First-principles data

| compound | symmetry | case | functional | remark | result |
|---|---|---|---|---|---|
| 2H-WS2 | P63/mmc | C on S's site next to a vacancy of S, 2H polytype, at the measured lattice, charge 0, atom: S with 3 W at 2.37 to 2.42 Å, 3.2 Å from the defect | r²SCAN ΔSCF | such values missed their lab check, which had only other elements | S 2p core-level shift relative to the perfect crystal 0.07 eV; initial-state contribution to the S 2p core-level shift relative to the perfect crystal 0.08 eV; core-hole screening component of the sulfur 2p XPS chemical shift vs. the defect-free crystal -0.01 eV |
| 2H-MoS₂ | P6₃/mmc, #194 | complex formed by carbon substituting for sulfur and carbon substituting for sulfur, 2H polytype, at the measured lattice, charge 0, atom: S with 3 Mo at 2.40 to 2.41 Å, 3.2 Å from the defect | HSE06 ΔSCF on r²SCAN geometries | such values missed their lab check, which had only other elements | S 2p core-level shift relative to the perfect crystal -0.18 eV |
| 4H-SiC | - | sulfur substituting for silicon, 4H polytype, charge -2, on the Si site with 4 C at 1.88 to 1.89 Å, atom: S with 3 C at 1.86 to 2.33 Å, part of the defect | PBEsol ΔSCF on r²SCAN geometries | such values missed their lab check, which had only other elements | S 2p binding energy minus that of sulfur substituting for carbon in charge state +2 -2.81 eV |
| c-Si | - | complex formed by a substitutional sulfur impurity and fluorine in an interstitial position, charge +1, atom: S with 3 Si at 2.29 to 2.30 Å and 1 F at 2.46 Å, part of the defect | r²SCAN ΔSCF | such values missed their lab check, which had only other elements; one k-point can split like atoms by about 0.3 eV; less sure, as charge may have moved towards the hole | S 2p binding energy minus that of sulfur substituting for silicon in charge state 0 0.14 eV; S 2p XPS shift due to final-state effects (referenced to sulfur substituting for silicon in the 0 charge state) 0.29 eV |
| amorphous HfO₂ on single-layer WS₂ | - | S atom (bonded to 3 W at 2.39 to 2.40 Å; 1.6 Å into the monolayer WS2 from the interface) in a stack | HSE06 ΔSCF on HSE06+D3(BJ) geometries | atoms' shifts narrowly missed their lab check; one small model of the interface | core-level S 2p binding-energy shift (relative to the mean line inside the monolayer WS2) 0.00 eV |
| amorphous SiO₂ on single-layer MoS₂ | - | S atom (bonded to 3 Mo at 2.39 Å; 1.5 Å into the monolayer MoS2 from the interface) in a stack | PBEsol ΔSCF on HSE06+D3(BJ) geometries | atoms' shifts narrowly missed their lab check; one small model of the interface | core-level S 2p binding-energy shift (relative to the mean line inside the monolayer MoS2) 0.00 eV; initial-state part of the S 2p shift (relative to the mean line inside the monolayer MoS2) 0.00 eV; final-state (screening) part of the S 2p shift (relative to the mean line inside the monolayer MoS2) 0.00 eV |
| monoclinic HfO₂ | - | complex formed by sulfur substituting for oxygen and fluorine in an interstitial position, charge +1, on the O site with 3 Hf at 2.04 to 2.14 Å, atom: S with 1 O at 1.72 Å and 5 Hf at 2.39 to 3.10 Å, part of the defect | HSE06 ΔSCF on r²SCAN geometries | such values missed their lab check, which had only other elements | S 2p binding energy minus that of sulfur substituting for oxygen in charge state 0 2.38 eV |
| β-Ga₂O₃ | C2/m, #12 | complex formed by sulfur substituting for oxygen and hydrogen in an interstitial position, charge +1, on the O site with 3 Ga at 1.84 to 1.94 Å, atom: S with 3 Ga at 2.19 to 2.30 Å and 1 O at 2.83 Å, part of the defect | PBEsol ΔSCF on r²SCAN geometries | such values missed their lab check, which had only other elements | S 2p binding energy minus that of sulfur substituting for oxygen in charge state 0 0.42 eV |